PtICl (P-1) was studied in hybrid DFT (HSE06), where its calculated band gap equals 2.35 eV. Sc₃MgCu₄ (R-3m) was studied in DFT (r2SCAN), where its shear modulus equals 47 GPa and its Young's modulus equals 121 GPa. Ag₂GeS₃ (Cmc2₁) was studied in HSE06+D3, where its net magnetic moment equals 0.00 μB/atom. Within DFT (r2SCAN), In₆Al₇ (R-3m) is found to have a formation energy of 0.14 eV/atom.